Calculated properties

Formula & Functional & Shortest distance to an S atom at the transition state of the lowest-barrier hop [Å] & h_TS of the easiest hop (zero at the clean surface's outermost atom) [Å] & net atomic charge from Bader analysis at the saddle of the easiest hop [e] & Hirshfeld spin moment (absolute value) of the diffusing adatom at the top of the lowest hopping barrier [μ_B] \\
\hline
a single Zn adatom on monolayer MoS2 & r²SCAN+rVV10 & 3.23 & 2.80 & 0.09 & 0.00 \\